compound & symmetry & case & functional & remark & result \\
\hline
c-In$_2$O$_3$ & - & hydrogen–nitrogen complex (H$_\text{i}$–N$_\text{O}$), charge +1, spin 1/2, about C1 symmetry, nucleus: In with 4 O at 2.07 to 2.23 Å and 1 N at 2.15 Å, 2.15 Å from the atom with the most spin & DFT-HSE06 & this charge is never the stable one & quadrupole coupling eQVzz/h of ¹¹⁵In 156 MHz; field-gradient asymmetry η 0.82; net spin on the atom (in its Voronoi cell) -0.008 electrons; net s spin on the atom (in its PAW sphere) -0.008 electrons; net p spin on the atom (in its PAW sphere) -0.008 electrons; net d spin on the atom (in its PAW sphere) 0.002 electrons \\
InGaZnO4 & P2/m & Cr on Ga's site, Ga and Zn ordered in rows, charge +2, spin 1/2, about Cs symmetry, nucleus: In with 6 O at 2.14 to 2.40 Å, 3.61 Å from the atom with the most spin & r²SCAN on HSE06 geometries & - & quadrupole coupling eQVzz/h of ¹¹⁵In 241 MHz; net spin on the atom (in its Voronoi cell) 0.000 electrons \\